SevenNet-l3i5 (machine-learned potential) run on orthorhombic tantalum vanadium germanide (Ta₂VGe₆) (space group C222, No. 21) finished: isotropic shear modulus μ (Hill approximation) = 60.87 GPa, Hill-averaged Young's modulus = 157.2 GPa, ν (Hill average) = 0.291, polycrystalline longitudinal sound velocity = 4.582 km/s, transverse elastic wave velocity in the polycrystal = 2.488 km/s, θD from elastic constants = 328.5 K
SevenNet-0+D3(BJ) (machine-learned potential) run on rhombohedral Cd₄ZnS₃Te₂ (space group R3m, No. 160) finished: isotropic shear modulus μ (Hill approximation) = 10.67 GPa, Hill-averaged Young's modulus = 29.87 GPa, c11 = 64.10 GPa, c12 = 39.62 GPa, c13 = 39.52 GPa, c33 = 85.76 GPa
MACE-MPA-0 (machine-learned potential) run on triclinic lanthanum yttrium scandium oxide (La₂YScO₆) (space group P1, No. 1) finished: isotropic shear modulus μ (Hill approximation) = 49.37 GPa, Hill-averaged Young's modulus = 130.5 GPa, highest zone-center phonon frequency of the computed cell = 554.6 cm^-1, ΔH_mix relative to Y₃ScO₆ (R3̄) and La₃ScO₆ (R3̄) = 11.29 meV atom⁻¹, ν (Hill average) = 0.321, polycrystalline longitudinal sound velocity = 5.951 km/s
PET-MAD-S 1.6 (machine-learned potential) run on trigonal Mg-Sc-Ti compound MgScTi (space group P3m1, No. 156) finished: isotropic shear modulus μ (Hill approximation) = 20.07 GPa, Hill-averaged Young's modulus = 53.57 GPa, c11 = 99.68 GPa, c12 = 39.20 GPa, c13 = 22.52 GPa, c33 = 117.8 GPa
SevenNet-0 (machine-learned potential) run on trigonal strontium calcium nitride (SrCa₂N₂) (space group P3̄m1, No. 164) finished: isotropic shear modulus μ (Hill approximation) = 29.31 GPa, Hill-averaged Young's modulus = 77.38 GPa, c11 = 124.9 GPa, c12 = 61.01 GPa, c13 = 55.83 GPa, c33 = 75.67 GPa
Stillinger-Weber (force field) run on monoclinic HgZn₃Te₂S₂ (space group Cm, No. 8) finished: isotropic shear modulus μ (Hill approximation) = 26.51 GPa, Hill-averaged Young's modulus = 71.10 GPa, highest zone-center phonon frequency of the computed cell = 417.2 cm^-1, ΔH_mix relative to HgZn₃S₄ (Cm) and HgZn₃Te₄ (Cm) = 57.53 meV atom⁻¹, ν (Hill average) = 0.341, polycrystalline longitudinal sound velocity = 4.322 km/s
Stillinger-Weber (force field) run on Cd2ZnTe3 (space group Cmc21) finished: isotropic shear modulus μ (Hill approximation) = 20.27 GPa, Hill-averaged Young's modulus = 53.07 GPa, ν (Hill average) = 0.309, polycrystalline longitudinal sound velocity = 3.549 km/s, transverse elastic wave velocity in the polycrystal = 1.866 km/s, θD from elastic constants = 195.7 K
PET-OMat-S (machine-learned potential) run on Hg2Ge2N3As (space group C2) finished: isotropic shear modulus μ (Hill approximation) = 29.87 GPa, Hill-averaged Young's modulus = 74.89 GPa, ν (Hill average) = 0.253, polycrystalline longitudinal sound velocity = 3.370 km/s, transverse elastic wave velocity in the polycrystal = 1.937 km/s, θD from elastic constants = 247.7 K
PET-OMAD-S (machine-learned potential) run on Zn3STe2 (space group P63mc) finished: isotropic shear modulus μ (Hill approximation) = 25.79 GPa, Hill-averaged Young's modulus = 66.91 GPa, c11 = 91.09 GPa, c12 = 39.84 GPa, c13 = 30.86 GPa, c33 = 110.0 GPa
PET-MAD-S 1.6 (machine-learned potential) run on orthorhombic Al₃P₂As (space group Imm2, No. 44) finished: isotropic shear modulus μ (Hill approximation) = 45.04 GPa, Hill-averaged Young's modulus = 112.6 GPa, ν (Hill average) = 0.250, empirical-model Hv = 6.801 GPa, polycrystalline longitudinal sound velocity = 6.907 km/s, transverse elastic wave velocity in the polycrystal = 3.988 km/s
DFT-PBEsol run on tetragonal BaCa₂PBi (space group P4mm, No. 99) finished: isotropic shear modulus μ (Hill approximation) = 12.86 GPa, Hill-averaged Young's modulus = 33.38 GPa, c11 = 65.90 GPa, c12 = 12.77 GPa, c13 = 20.51 GPa
DFT-PBEsol run on cubic La-Ag-Al-In compound LaAgAlIn (space group F4̄3m, No. 216) finished: isotropic shear modulus μ (Hill approximation) = 16.44 GPa, Hill-averaged Young's modulus = 45.63 GPa, c11 = 90.47 GPa, c12 = 55.99 GPa, c44 = 15.93 GPa, ν (Hill average) = 0.387
PET-OMAD-S (machine-learned potential) run on trigonal titanium tantalum niobium carbide (Ti₃Ta₂NbC₆) (space group P3̄m1, No. 164) finished: isotropic shear modulus μ (Hill approximation) = 159.7 GPa, Hill-averaged Young's modulus = 396.9 GPa, c11 = 464.4 GPa, c12 = 138.6 GPa, c13 = 170.8 GPa, c33 = 427.3 GPa
MACE-MPA-0 (machine-learned potential) run on tetragonal Ti-Cu-Zn compound Ti₃CuZn₂ (space group P4/mmm, No. 123) finished: isotropic shear modulus μ (Hill approximation) = 42.50 GPa, Hill-averaged Young's modulus = 113.6 GPa, c11 = 148.2 GPa, c12 = 93.47 GPa, c13 = 106.8 GPa, c33 = 134.8 GPa
PET-OMat-S (machine-learned potential) run on hexagonal Sr-Rh-Sn compound SrRh₃Sn₂ (space group P6mm, No. 183) finished: isotropic shear modulus μ (Hill approximation) = 54.87 GPa, Hill-averaged Young's modulus = 140.3 GPa, c11 = 154.3 GPa, c12 = 55.53 GPa, c13 = 82.39 GPa, c33 = 232.2 GPa
PET-OMAD-S (machine-learned potential) run on hexagonal barium copper arsenide (BaCuAs) (space group P6̄m2, No. 187) finished: isotropic shear modulus μ (Hill approximation) = 30.98 GPa, Hill-averaged Young's modulus = 78.18 GPa, c11 = 110.1 GPa, c12 = 37.10 GPa, c13 = 29.66 GPa, c33 = 84.64 GPa
PET-OMat-S (machine-learned potential) run on Pd5Sn (space group R32) finished: isotropic shear modulus μ (Hill approximation) = 37.07 GPa, Hill-averaged Young's modulus = 102.6 GPa, c11 = 207.8 GPa, c12 = 141.4 GPa, c13 = 99.22 GPa, c33 = 233.7 GPa
DFT-PBEsol run on trigonal rubidium nickel bismuth fluoride (RbNiBiF₆) (space group P3, No. 143) finished: isotropic shear modulus μ (Hill approximation) = 11.11 GPa, Hill-averaged Young's modulus = 27.84 GPa, c11 = 49.99 GPa, c12 = 27.25 GPa, c13 = 8.86 GPa, c33 = 16.03 GPa
PET-MAD-S 1.6 (machine-learned potential) run on orthorhombic GaAlPN (space group Pmm2, No. 25) finished: isotropic shear modulus μ (Hill approximation) = 71.10 GPa, Hill-averaged Young's modulus = 179.0 GPa, ν (Hill average) = 0.259, empirical-model Hv = 10.74 GPa, polycrystalline longitudinal sound velocity = 7.483 km/s, transverse elastic wave velocity in the polycrystal = 4.271 km/s
MACE-MPA-0 (machine-learned potential) run on rhombohedral calcium bismuth tin oxide (CaBi₂SnO₆) (space group R3, No. 146) finished: isotropic shear modulus μ (Hill approximation) = 23.21 GPa, Hill-averaged Young's modulus = 63.29 GPa, c11 = 136.1 GPa, c12 = 96.95 GPa, c13 = 38.00 GPa, c33 = 105.4 GPa
PET-MAD-S 1.6 (machine-learned potential) run on rhombohedral Sr-Ag-Al compound SrAg₂Al (space group R3̄m, No. 166) finished: isotropic shear modulus μ (Hill approximation) = 23.96 GPa, Hill-averaged Young's modulus = 61.14 GPa, c11 = 99.12 GPa, c12 = 37.21 GPa, c13 = 22.75 GPa, c33 = 61.73 GPa
PET-MAD-S 1.6 (machine-learned potential) run on monoclinic Ga₂Al₄N₃As₃ (space group Cm, No. 8) finished: isotropic shear modulus μ (Hill approximation) = 54.21 GPa, Hill-averaged Young's modulus = 137.5 GPa, ν (Hill average) = 0.268, polycrystalline longitudinal sound velocity = 6.214 km/s, transverse elastic wave velocity in the polycrystal = 3.499 km/s, θD from elastic constants = 459.3 K
SevenNet-l3i5 (machine-learned potential) run on hexagonal Y-Ni-Ag compound YNi₃Ag₂ (space group P6/mmm, No. 191) finished: isotropic shear modulus μ (Hill approximation) = 47.74 GPa, Hill-averaged Young's modulus = 127.1 GPa, c11 = 208.4 GPa, c12 = 101.5 GPa, c13 = 77.43 GPa, c33 = 199.2 GPa
MACE-MPA-0+D3(BJ) (machine-learned potential) run on rhombohedral Sb₄Se₃ (space group R3̄m, No. 166) finished: isotropic shear modulus μ (Hill approximation) = 17.72 GPa, Hill-averaged Young's modulus = 46.78 GPa, c11 = 75.19 GPa, c12 = 31.09 GPa, c13 = 33.64 GPa, c33 = 50.43 GPa
DFT-PBEsol run on orthorhombic CuSbTe (space group Pnma, No. 62) finished: isotropic shear modulus μ (Hill approximation) = 20.28 GPa, Hill-averaged Young's modulus = 53.93 GPa, ν (Hill average) = 0.330, polycrystalline longitudinal sound velocity = 3.572 km/s, transverse elastic wave velocity in the polycrystal = 1.801 km/s, θD from elastic constants = 198.7 K
PET-OMAD-S (machine-learned potential) run on HfZrBi (space group I4/mmm) finished: isotropic shear modulus μ (Hill approximation) = 27.19 GPa, Hill-averaged Young's modulus = 74.85 GPa, c11 = 121.4 GPa, c12 = 87.46 GPa, c13 = 78.32 GPa, c33 = 190.8 GPa
PET-OMat-S (machine-learned potential) run on TaMoAuPt (space group Pmmm) finished: isotropic shear modulus μ (Hill approximation) = 88.57 GPa, Hill-averaged Young's modulus = 234.3 GPa, ν (Hill average) = 0.323, polycrystalline longitudinal sound velocity = 4.465 km/s, transverse elastic wave velocity in the polycrystal = 2.285 km/s, θD from elastic constants = 300.1 K
DFT-PBEsol run on trigonal Mg₃Zn₃Se₄Te₂ (space group P3m1, No. 156) finished: isotropic shear modulus μ (Hill approximation) = 18.57 GPa, Hill-averaged Young's modulus = 49.60 GPa, c11 = 81.97 GPa, c12 = 37.32 GPa, c13 = 31.87 GPa
PET-OMat-S (machine-learned potential) run on cubic Fe-Co-Pb compound FeCo₂Pb (space group Fm3̄m, No. 225) finished: isotropic shear modulus μ (Hill approximation) = 25.94 GPa, Hill-averaged Young's modulus = 73.18 GPa, c11 = 149.9 GPa, c12 = 128.9 GPa, c44 = 46.78 GPa, ν (Hill average) = 0.410
DFT-PBEsol run on rhombohedral scandium zinc aluminum oxide (ScZnAlO₄) (space group R3m, No. 160) finished: isotropic shear modulus μ (Hill approximation) = 70.09 GPa, Hill-averaged Young's modulus = 186.9 GPa, c11 = 285.3 GPa, c12 = 139.9 GPa, c13 = 131.1 GPa
MACE-MPA-0 (machine-learned potential) run on tetragonal Co-Au-Sn compound CoAuSn₄ (space group P4/mmm, No. 123) finished: isotropic shear modulus μ (Hill approximation) = 22.19 GPa, Hill-averaged Young's modulus = 60.78 GPa, c11 = 107.7 GPa, c12 = 63.00 GPa, c13 = 56.96 GPa, c33 = 131.7 GPa
PET-MAD-S 1.6 (machine-learned potential) run on trigonal Be₃Cd₃SeTe₅ (space group P3m1, No. 156) finished: isotropic shear modulus μ (Hill approximation) = 18.49 GPa, Hill-averaged Young's modulus = 48.86 GPa, c11 = 63.89 GPa, c12 = 33.91 GPa, c13 = 28.48 GPa, c33 = 107.6 GPa